First-principles data

SiGe [Pmma, #51], ε_biax = +2.4% in the (100) plane | r²SCAN+rVV10 | total energy per atom referenced to zero strain: 15.00 meV per atom | mean biaxial stress (tension positive): 4.548 GPa
Zr3CN [R3c], +2% biaxial strain in the (10-10) plane, other dimensions held | PET-OMAD-S (machine-learned potential) | total energy per atom referenced to zero strain: 13.33 meV per atom | mean biaxial stress (tension positive): 7.235 GPa
rhombohedral GeTe, ε_biax = +1.5% in the (0001) plane | DFT (PBEsol) | total energy per atom referenced to zero strain: 3.478 meV per atom | mean biaxial stress (tension positive): 1.440 GPa
GeSi5C6 [P3m1, #156], ε_biax = -1.5% in the (0001) plane | DFT (PBE) | total energy per atom referenced to zero strain: 8.731 meV per atom | mean biaxial stress (tension positive): -8.902 GPa
RuNiCl6, sheet, +1% biaxial strain in its plane | DFT (PBEsol) | total energy per atom referenced to zero strain: 0.928 meV per atom | mean in-plane stress (σxx + σyy)/2 (negative in compression): 0.582 N/m
CoPtSi2 [Pmc2_1, #26], +2.25% shear deformation between [100] and [010] | PET-OMat-S (machine-learned potential) | total energy per atom referenced to zero strain: 2.426 meV per atom | shear stress σs: 2.580 GPa
Li2CoRhO4 [C2/m, #12], ε_biax = -1.5% in the (100) plane | PET-OMat-S (machine-learned potential) | total energy per atom referenced to zero strain: 4.281 meV per atom | mean biaxial stress (tension positive): -5.201 GPa
Cd2SSe [P3m1, #156], +1% axial strain in the [0001] direction | Stillinger-Weber (force field) | total energy per atom referenced to zero strain: 0.799 meV per atom | uniaxial stress σ (positive in tension): 0.979 GPa
hexagonal-diamond Ge [P63/mmc], +0.5% uniaxial strain along [11-20] | revPBE | total energy per atom referenced to zero strain: 0.160 meV per atom | uniaxial stress σ (positive in tension): 0.436 GPa
naumannite (Ag2Se), ε_biax = -0.75% in the (001) plane | DFT (r2SCAN) | total energy per atom referenced to zero strain: 0.354 meV per atom | mean biaxial stress (tension positive): -0.383 GPa
RuCo3Si8 [Cmmm, #65], under biaxial strain of -2.25% in the (001) plane, other dimensions fixed | DFT (PBEsol) (remark: doubtful) | total energy per atom referenced to zero strain: 18.98 meV per atom
Pd2Ni2GeSi3 [Pm, #6], ε_biax = -0.75% in the (001) plane | MACE-MPA-0 (machine-learned potential) | total energy per atom referenced to zero strain: 0.953 meV per atom | mean biaxial stress (tension positive): -1.490 GPa
Na6O2BrI [P4/mmm, #123], ε_biax = +1% in the (100) plane | MACE-MPA-0 (machine-learned potential) | total energy per atom referenced to zero strain: 0.872 meV per atom | mean biaxial stress (tension positive): 0.660 GPa
MgAlPO5 [P21/c], +2.25% shear strain between [010] and [001] | DFT (r2SCAN) | total energy per atom referenced to zero strain: 0.956 meV per atom | shear stress σs: 1.097 GPa
HfGeO4 [I4_1/a, #88], -0.5% axial strain in the [100] direction | PET-OMat-S (machine-learned potential) | total energy per atom referenced to zero strain: 0.276 meV per atom | uniaxial stress σ (positive in tension): -1.608 GPa
MoSSe, sheet, +1% biaxial strain in its plane | Stillinger-Weber (force field) | total energy per atom referenced to zero strain: 2.326 meV per atom | mean in-plane stress (σxx + σyy)/2 (negative in compression): 1.213 N/m
O2-type LiCoO2, under biaxial strain of -2.25% in the (0001) plane, other dimensions fixed | DFT (PBEsol) | total energy per atom referenced to zero strain: 13.03 meV per atom | mean biaxial stress (tension positive): -11.48 GPa
geikielite (MgTiO3) [R-3, #148], ε_biax = +1% in the (0001) plane | PET-OMAD-S (machine-learned potential) | total energy per atom referenced to zero strain: 2.477 meV per atom | mean biaxial stress (tension positive): 3.862 GPa
Hf3N2O3 [Cmcm], +2.25% uniaxial strain along [001] | MACE-MPA-0 (machine-learned potential) | total energy per atom referenced to zero strain: 4.880 meV per atom | uniaxial stress σ (positive in tension): 4.807 GPa
GeSi9 [I-4m2], -0.8% uniaxial strain along [100] | Tersoff (force field) | total energy per atom referenced to zero strain: 0.564 meV per atom | uniaxial stress σ (positive in tension): -1.112 GPa
MnCoSn2O6 [R3, #146], ε_biax = -3.6% in the (0001) plane | rigid-ion Morse (force field) | total energy per atom referenced to zero strain: 28.12 meV per atom | mean biaxial stress (tension positive): -11.22 GPa
Ti3Co3Ge2Si [P-62m, #189], under biaxial strain of -4.5% in the (0001) plane, other dimensions fixed | DFT (PBEsol) (remark: doubtful) | total energy per atom referenced to zero strain: 79.80 meV per atom
GaAlAsSb [Pmm2, #25], under biaxial strain of -3% in the (001) plane, other dimensions fixed | SevenNet-0+D3(BJ) (machine-learned potential) | total energy per atom referenced to zero strain: 18.62 meV per atom | mean biaxial stress (tension positive): -4.140 GPa
V2MnCoAs2 [R3m, #160], ε_biax = -3% in the (11-20) plane | PET-OMat-S (machine-learned potential) | total energy per atom referenced to zero strain: 25.56 meV per atom | mean biaxial stress (tension positive): -10.28 GPa